Ta-Nb-Mo compound Ta4Nb4Mo (I4/mmm); HSE06; electronic density of states near the Fermi level (within about 0.2 eV) 1.005 states/eV per atom
scandium rhodium gallium silicide Sc3RhGa3Si2 (P-62m), (10-10)-oriented surface, 17.0 Å thick; PBEsol; electronic density of states near the Fermi level (within about 0.2 eV) 0.367 states/eV per atom
Ti-Pd-Ni-Sn compound TiPdNiSn (F-43m), (110)-oriented surface, 6.6 Å thick; r²SCAN-L; electronic density of states near the Fermi level (within about 0.2 eV) 0.958 states/eV per atom
iridium nickel selenide IrNi3Se8 (P-3m1), isolated sheet, 1-layer-thick film; PBEsol; electronic density of states near the Fermi level (within about 0.2 eV) 0.596 states/eV per atom
SrCo2Ga2 (I4/mmm), (100) surface, 6.2 Å film; PBEsol; electronic density of states near the Fermi level (within about 0.2 eV) 1.251 states/eV per atom; largest on-site spin moment 1.054 Bohr magnetons
Sr-Ca compound Sr8Ca (I4/mmm), (101)-oriented surface, 10.6 Å thick; PBEsol; electronic density of states near the Fermi level (within about 0.2 eV) 1.454 states/eV per atom
Ti-Ag-Cu compound Ti2AgCu3 (P3m1), (11-20)-oriented surface, 8.1 Å thick; r2SCAN; electronic density of states near the Fermi level (within about 0.2 eV) 0.800 states/eV per atom
W-Al compound WAl (P4/nmm), (110)-oriented surface, 11.5 Å thick; rev-vdW-DF2; electronic density of states near the Fermi level (within about 0.2 eV) 0.461 states/eV per atom